formula  space group  theory  CBM effective mass [m_0]
Cd2SbPO6  Cmcm  PBEsol  0.78